We ran r2SCAN meta-GGA on Cl substituting for S (site 4 of 7) in Mg2Zn6S7Se (space group P3m1) (1 in 21) and found that its unit-cell parameter a is 3.910 Å, its unit-cell edge length c is 25.47 Å, its average distance from the impurity site to the 4 nearest atoms is 2.584 Å and its change in average atomic volume is 1.718 %.
We ran vdW-DF2 on MgBeZn₂Te₄ (space group Pm) and found that its θD from elastic constants is 220.2 K.